Compound	Functional	Remark	Result
Zn(0001)–CaO(001) (rock salt structure) interface	r2SCAN+rVV10	this method failed a lab check: a work of adhesion's change between two substrates	work of separation 0.760 J/m²; work of adhesion (at most twice the metal's surface energy) 0.763 J/m²; contact angle 71.2 degrees
Ti(0001)/Ba$_4$Sb$_2$O(001) interface	r2SCAN+rVV10	this method failed a lab check: work of separation	work of separation 1.38 J/m²
PrMg$_2$(100)/AlNbO$_4$(001) interface	r2SCAN+rVV10	this method failed a lab check: work of separation	work of separation 1.10 J/m²
TaAs$_2$(100)/CaZn$_2$P$_2$(0001) interface	r2SCAN+rVV10	this method failed a lab check: work of separation	work of separation 1.07 J/m²
InSb(100)/trigonal La$_2$O$_3$(0001) interface	r2SCAN+rVV10	-	work of separation 0.566 J/m²; shortest distance across 2.17 Å; interface dipole 0.866 eV
SnO(001)/Sr$_3$Ti$_2$O$_7$(001) interface	r2SCAN+rVV10	-	work of separation 0.356 J/m²; shortest distance across 3.58 Å; interface dipole 0.137 eV
AlInN$_2$(100) [wurtzite (11-20)]/AgCl(100) interface	r2SCAN+rVV10	-	work of separation 1.54 J/m²; shortest distance across 2.17 Å; interface dipole -1.27 eV
MoSi$_2$(101)/fcc Co(111) interface	r2SCAN+rVV10	-	work of separation 4.19 J/m²; shortest distance across 2.18 Å; contact potential -0.0931 eV
Zn$_3$Mo$_2$O$_9$(001)/SrWO$_4$(112) interface	r2SCAN+rVV10	-	work of separation 1.03 J/m²; shortest distance across 1.97 Å; interface dipole 0.271 eV
PbS(100)/SiC(110) [F$\bar{4}$3m] interface	r2SCAN+rVV10	-	work of separation 1.28 J/m²; shortest distance across 1.85 Å; interface dipole -1.27 eV
ScNbO$_4$(010)/TeO$_3$(11$\bar{2}$0) interface, lattice match 2	r2SCAN+rVV10	-	work of separation 1.34 J/m²; shortest distance across 1.95 Å; interface dipole -2.34 eV
Sn(100)/Na(110) interface	r2SCAN+rVV10	-	work of separation 0.905 J/m²; shortest distance across 3.17 Å; contact potential 1.12 eV
La$_2$Zr$_2$O$_7$(110)/CdZnTe$_2$(100) [zincblende (110)] interface	r2SCAN+rVV10	-	work of separation 0.479 J/m²; shortest distance across 1.92 Å; interface dipole -1.26 eV
Ca(100)/CuPN$_2$(110) interface, lattice match 2	r2SCAN+rVV10	this method failed a lab check: work of separation	work of separation 2.78 J/m²
PdTe$_2$(0001)/Au(110) interface, lattice match 4	r2SCAN+rVV10	-	work of separation 1.41 J/m²; shortest distance across 2.60 Å; contact potential -0.216 eV
Na$_4$OI$_2$(001)/hexagonal MoS$_2$(0001) interface	r2SCAN+rVV10	-	work of separation 0.222 J/m²; shortest distance across 3.57 Å; interface dipole -0.196 eV
P3121 IrGe4(10-10) on Pm-3n Nb3Te(111)	r2SCAN+rVV10	-	work of separation 3.52 J/m²; shortest distance across 2.57 Å; contact potential 0.929 eV
K$_2$PtS$_2$(011)/InP(110) interface	r2SCAN+rVV10	-	work of separation 0.340 J/m²; shortest distance across 2.89 Å; interface dipole -1.34 eV
Immm CsO(011) on Pnma MoO3(100)	r2SCAN+rVV10	-	work of separation 0.810 J/m²; shortest distance across 2.96 Å; interface dipole -4.76 eV
Pa-3 MgTe2(100) on P213 RuGe(100)	r2SCAN+rVV10	-	work of separation 1.22 J/m²; shortest distance across 2.57 Å; interface dipole 0.510 eV
GaS(0001)/ZnO(0001)B interface, lattice match 3	r2SCAN+rVV10	-	work of separation 0.591 J/m²; shortest distance across 2.31 Å
AlGaN$_2$(010) [wurtzite (10-10)]/Sr$_3$As$_4$(010) interface, lattice match 2	r2SCAN+rVV10	-	work of separation 1.20 J/m²; shortest distance across 2.49 Å; interface dipole 1.51 eV
TiSi$_2$(010) [Cmcm]/AlGaAs$_2$(001) [zincblende (100)] interface	r2SCAN+rVV10	this method failed a lab check: work of separation	work of separation 1.85 J/m²
BaAu$_2$O$_4$(110)/RbAu(110) interface	r2SCAN+rVV10	-	work of separation 1.91 J/m²; shortest distance across 2.08 Å; interface dipole 3.17 eV